{"compound": "amorphous HfO2 with 6.7 OH per nm²", "system": "reaction O-H* + Ru(EtCp)2 → O-Ru(EtCp)* + EtCpH (Ru(EtCp)2 = bis(ethylcyclopentadienyl)ruthenium), 1.19 nm² cell, gas at 10 Pa", "method": "transition-state theory on ωB97M-V//r²SCAN+rVV10", "remark": "r2SCAN+rVV10 missed its lab check on sticking probabilities; crowded by its periodic images; one patch of a glass that a learned potential made", "log10 of the net rate per site in s⁻¹ at 150 °C, ignoring competing reactions": -16.5, "log10 of the net rate per site in s⁻¹ at 250 °C, ignoring competing reactions": -11.3, "log10 of the net rate per site in s⁻¹ at 350 °C, ignoring competing reactions": -9.5, "log10 of the net rate per site in s⁻¹ at 450 °C, ignoring competing reactions": -8.4}